First-principles data

Task: estimate the PBEsol on HSE06 geometries result for W substituting for Hf complexed with a vacancy on the Zr sublattice in HfO4Zr (No. 7) (polar orthorhombic phase, Hf and Zr in alternate (001) planes, charge -1, spin 1/2, about C1 symmetry, nucleus: W with 7 O at 1.82 to 2.38 Å, part of the defect, 4.86 Å from the atom with the most spin) (remark: transition-metal guests' couplings missed their lab check; this charge is never the stable one; the PAW potential made test molecules' isotropic parts too large; the isotropic part lacks core polarization).
Answer: isotropic ¹⁸³W hyperfine coupling a -0.38 MHz